Q: What does r2SCAN meta-GGA give for Ir3O5 (Pmn21) (remark: the magnetic order is undecided)?
A: The maximum local moment m_max is 0.21 μ_B, the spontaneous magnetization is 0.01 T, the absolute DOS spin polarization at EF is 3 % and the min(E_non-FM) − EFM is 0.0 meV per magnetic atom.

Task: estimate the r2SCAN+rVV10 result for Ti2AsF (P4mm).
Answer: maximum local moment m_max 0.64 μ_B, spontaneous magnetization 0.08 T, absolute DOS spin polarization at EF 45 % and min(E_non-FM) − EFM 5 meV per magnetic atom

Q: What does r2SCAN+U give for GeV2O4 (Fd-3m)?
A: The maximum local moment m_max is 2.16 μ_B, the spontaneous magnetization is 0.00 T and the min(E_non-FM) − EFM is -277 meV per magnetic atom.

Q: What does r2SCAN meta-GGA give for RbTiCdAs2 (Imma) (remark: the magnetic order is undecided)?
A: The maximum local moment m_max is 0.83 μ_B, the spontaneous magnetization is 0.08 T, the absolute DOS spin polarization at EF is 97 % and the min(E_non-FM) − EFM is 1 meV per magnetic atom.

Q: What does r2SCAN+rVV10 give for Mo3Te5 (P63/mmc)?
A: The maximum local moment m_max is 0.51 μ_B, the spontaneous magnetization is 0.00 T, the absolute DOS spin polarization at EF is 0.00 % and the min(E_non-FM) − EFM is -6 meV per magnetic atom.

Task: estimate the r2SCAN+rVV10 result for In2CrTe6 (P1) (remark: the magnetic order is undecided).
Answer: maximum local moment m_max 3.10 μ_B, spontaneous magnetization 0.03 T and min(E_non-FM) − EFM -12 meV per magnetic atom

Q: What does r2SCAN meta-GGA give for Co2Pd5PbSeS (I4mm)?
A: The maximum local moment m_max is 1.39 μ_B, the spontaneous magnetization is 0.21 T, the absolute DOS spin polarization at EF is 14 % and the min(E_non-FM) − EFM is 15 meV per magnetic atom.

Task: estimate the r2SCAN meta-GGA result for TaCo4Ge4 (P21/m).
Answer: maximum local moment m_max 0.77 μ_B, spontaneous magnetization 0.00 T, absolute DOS spin polarization at EF 0.00 % and min(E_non-FM) − EFM -11 meV per magnetic atom

Task: estimate the HSE06 hybrid DFT result for inverse spinel Fe3O4.
Answer: maximum local moment m_max 3.99 μ_B and spontaneous magnetization 0.63 T
Experiment gives it an ordered moment of 3.7 μB (powder, for Fe, 298 K, B (octahedral) site, room temperature uncertain) and a saturation magnetisation of 0.6 T (magnetite, saturation).

Q: What does r2SCAN+U give for CuMg2O3 (Immm)?
A: The maximum local moment m_max is 0.68 μ_B, the spontaneous magnetization is 0.00 T and the min(E_non-FM) − EFM is -113 meV per magnetic atom.

Q: What does r2SCAN+U give for Ni3VO5 (P63/mmc) (remark: the magnetic order is undecided)?
A: The maximum local moment m_max is 1.68 μ_B, the spontaneous magnetization is 0.00 T, the absolute DOS spin polarization at EF is 0.00 % and the min(E_non-FM) − EFM is -61 meV per magnetic atom.

Q: What does r2SCAN meta-GGA give for Li2Mn2GaTe5 (P21)?
A: The maximum local moment m_max is 4.26 μ_B, the spontaneous magnetization is 0.34 T, the absolute DOS spin polarization at EF is 100 % and the min(E_non-FM) − EFM is 13 meV per magnetic atom.

Q: What does DFT (PBEsol) give for full-Heusler Fe2CrGa?
A: The maximum local moment m_max is 1.07 μ_B, the spontaneous magnetization is 0.26 T, the absolute DOS spin polarization at EF is 96 % and the min(E_non-FM) − EFM is 7 meV per magnetic atom.
When it is measured, the saturation moment per atom is 0.65 μB (L2_1).

Q: What does r2SCAN meta-GGA give for Co2Pt3 (P4132)?
A: The maximum local moment m_max is 2.22 μ_B, the spontaneous magnetization is 0.93 T, the absolute DOS spin polarization at EF is 62 % and the min(E_non-FM) − EFM is 102 meV per magnetic atom.

Q: What does r2SCAN meta-GGA give for V3In2Sn5 (Amm2)?
A: The maximum local moment m_max is 2.54 μ_B, the spontaneous magnetization is 0.00 T, the absolute DOS spin polarization at EF is 0.00 % and the min(E_non-FM) − EFM is -237 meV per magnetic atom.

Q: What does r2SCAN meta-GGA give for WFe2B4 (Immm)?
A: The maximum local moment m_max is 1.85 μ_B, the spontaneous magnetization is 0.00 T, the absolute DOS spin polarization at EF is 0.00 % and the min(E_non-FM) − EFM is -89 meV per magnetic atom.

Q: What does r2SCAN meta-GGA give for V2ZnSi3 (C2)?
A: The maximum local moment m_max is 0.65 μ_B, the spontaneous magnetization is 0.01 T and the absolute DOS spin polarization at EF is 3 %.

Q: What does r2SCAN meta-GGA give for GdIn2O4 (C2/m)?
A: The maximum local moment m_max is 6.83 μ_B, the spontaneous magnetization is 0.00 T and the min(E_non-FM) − EFM is -2 meV per magnetic atom.

Q: What does r2SCAN meta-GGA give for Cd3NiCr8S16 (P63mc) (remark: the magnetic order is undecided)?
A: The maximum local moment m_max is 2.80 μ_B.

Task: estimate the r2SCAN meta-GGA result for Ti3VN4 (P63/mmc).
Answer: maximum local moment m_max 0.88 μ_B, spontaneous magnetization 0.00 T, absolute DOS spin polarization at EF 0.00 % and min(E_non-FM) − EFM -42 meV per magnetic atom

Q: What does r2SCAN meta-GGA give for Gd2HfO5 (Cmcm)?
A: The maximum local moment m_max is 6.83 μ_B, the spontaneous magnetization is 0.00 T and the min(E_non-FM) − EFM is -4 meV per magnetic atom.

Q: What does r2SCAN meta-GGA give for Rh2O3(II)-type Fe2O3 (Pbcn)?
A: The maximum local moment m_max is 3.72 μ_B, the spontaneous magnetization is 0.00 T and the min(E_non-FM) − EFM is -346 meV per magnetic atom.
When Fe2O3 (hematite, R-3c) is measured, the ordered moment is 4.9 μB (for Fe, bulk). When Fe2O3 (γ (maghemite)) is measured, the saturation magnetisation is 0.52 T (saturation).

Q: What does r2SCAN meta-GGA give for MnCo3Ge (R3m)?
A: The maximum local moment m_max is 3.34 μ_B, the spontaneous magnetization is 1.63 T, the absolute DOS spin polarization at EF is 1 % and the min(E_non-FM) − EFM is 121 meV per magnetic atom.

Task: estimate the r2SCAN meta-GGA result for NbWCo2 (Cmmm).
Answer: maximum local moment m_max 1.53 μ_B, spontaneous magnetization 0.00 T, absolute DOS spin polarization at EF 0.00 % and min(E_non-FM) − EFM -31 meV per magnetic atom